Co2HfGe2 in I4/mmm was studied in PBEsol, where its density of states within about 0.4 eV of the Fermi level equals 0.673 states/eV per atom.
cubic molybdenum in Im-3m was studied in OFR2, where its density of states within about 0.4 eV of the Fermi level equals 0.653 states/eV per atom.
Within LDA, α-elemental chromium is found to have a density of states within about 0.4 eV of the Fermi level of 0.774 states/eV per atom.
Within LDA, tetragonal Si1 Ti2 in I4/mcm is found to have a density of states within about 0.4 eV of the Fermi level of 0.704 states/eV per atom.
hexagonal Co1 Fe1 Ni2 Pt2 in P-6m2 (2 + 2 superlattice) was studied in r2SCAN, where its density of states within about 0.4 eV of the Fermi level equals 0.768 states/eV per atom, its spin polarisation near the Fermi level equals -61.81 % and its largest spin moment on one atom equals 3.293 μB.
tetragonal Ag2 As2 Ba1 in I4/mmm was studied in TM, where its density of states within about 0.4 eV of the Fermi level equals 0.361 states/eV per atom.
monoclinic Ge4 Ni1 Pt1 in P2/m (1 + 1 superlattice) was studied in PBEsol, where its density of states within about 0.4 eV of the Fermi level equals 0.381 states/eV per atom, its shear modulus (Hill average) equals 57.42 GPa, its Young's modulus (Hill average) equals 149.9 GPa, its highest zone-centre vibration of the computed cell equals 267.0 cm⁻¹, its Poisson's ratio (Hill average) equals 0.305 and its longitudinal speed of sound in a polycrystal equals 4.701 km/s.
TaMoRu2Si2 in Pmm2 (1 + 1 superlattice) was studied in PBEsol, where its density of states within about 0.4 eV of the Fermi level equals 0.503 states/eV per atom.